DFT results

At the LDA level, Ga₂SeS₄ (C2/m, No. 12) (remark: doubtful: the cell and its end members may not have kept one structure) shows a ΔE_mix vs. C2/m Ga₂Se₅ and C2/m Ga₂S₅ of -57.57 meV/atom.
At the r2SCAN+D4 level, Ga2Se2S3 (C2/m) (remark: doubtful: the cell and its end members may not have kept one structure) shows a ΔE_mix vs. C2/m Ga₂Se₅ and C2/m Ga₂S₅ of -1.785 meV/atom.